{"compound": "NaInSn2", "space_group": "P212121", "system": "temperature: 300, carriers: holes, doping: 19", "method": "AMSET, without screening, in r2SCAN with spin-orbit coupling", "Seebeck coefficient with 10¹⁹ holes per cm³ at 300 K by AMSET [μV/K]": 307}
{"compound": "YCu2ScTe4", "space_group": "P3m1", "system": "temperature: 300, bands: hse06, carriers: holes, doping: 19", "method": "AMSET without the carriers' screening of phonons (r2SCAN's bands fitted to HSE06's, with spin-orbit coupling)", "Seebeck coefficient with 10¹⁹ holes per cm³ at 300 K by AMSET [μV/K]": 179, "peak power factor with holes at 300 K by AMSET [μW/(cm K²)]": 8.5, "peak power factor with holes at 300 K by AMSET along the best axis [μW/(cm K²)]": 9.4, "ratio of the best axis's peak power factor with holes at 300 K by AMSET to the worst axis's at that doping": 1.1, "peak figure of merit with holes at 300 K for an assumed lattice": 0.17}
{"compound": "SbSiTe3", "space_group": "R-3", "system": "temperature: 300, bands: hse06, carriers: holes, doping: 19", "method": "AMSET without the carriers' screening of phonons (r2SCAN's bands fitted to HSE06's, with spin-orbit coupling)", "Seebeck coefficient with 10¹⁹ holes per cm³ at 300 K by AMSET [μV/K]": 267, "peak power factor with holes at 300 K by AMSET [μW/(cm K²)]": 9.6, "peak power factor with holes at 300 K by AMSET along the best axis [μW/(cm K²)]": 10.6, "ratio of the best axis's peak power factor with holes at 300 K by AMSET to the worst axis's at that doping": 1.3, "peak figure of merit with holes at 300 K for an assumed lattice": 0.21}
{"compound": "MgZnS2", "space_group": "Pna21", "system": "temperature: 300, bands: hse06, carriers: holes, doping: 19", "method": "AMSET without the carriers' screening of phonons (r2SCAN's bands fitted to HSE06's, with spin-orbit coupling)", "Seebeck coefficient with 10¹⁹ holes per cm³ at 300 K by AMSET [μV/K]": 369, "peak power factor with holes at 300 K by AMSET [μW/(cm K²)]": 5.2, "peak power factor with holes at 300 K by AMSET along the best axis [μW/(cm K²)]": 5.5, "ratio of the best axis's peak power factor with holes at 300 K by AMSET to the worst axis's at that doping": 1.1, "peak figure of merit with holes at 300 K for an assumed lattice": 0.12}
{"compound": "wurtzite-stannite Cu2CdSiS4", "system": "temperature: 300, bands: hse06, carriers: holes, doping: 19", "method": "AMSET without the carriers' screening of phonons (r2SCAN's bands fitted to HSE06's, with spin-orbit coupling)", "Seebeck coefficient with 10¹⁹ holes per cm³ at 300 K by AMSET [μV/K]": 310}
{"compound": "MoTeSe", "space_group": "P-3m1", "method": "AMSET without the carriers' screening of phonons (r2SCAN's bands fitted to HSE06's, with spin-orbit coupling)", "Seebeck coefficient with 10¹⁹ holes per cm³ at 300 K by AMSET [μV/K]": 378, "rate at which polar phonons scatter holes in the pure crystal at 300 K [per ps]": 7.9, "share of polar phonons in the pure crystal's scattering of holes at 300 K [%]": 45}
{"compound": "ZnGeAsP", "space_group": "Cc", "system": "temperature: 300, bands: hse06, carriers: holes, doping: 19", "method": "AMSET without the carriers' screening of phonons (r2SCAN's bands fitted to HSE06's, with spin-orbit coupling)", "Seebeck coefficient with 10¹⁹ holes per cm³ at 300 K by AMSET [μV/K]": 229, "peak power factor with holes at 300 K by AMSET [μW/(cm K²)]": 23.0, "peak power factor with holes at 300 K by AMSET along the best axis [μW/(cm K²)]": 25.3, "ratio of the best axis's peak power factor with holes at 300 K by AMSET to the worst axis's at that doping": 1.2, "peak figure of merit with holes at 300 K for an assumed lattice": 0.39}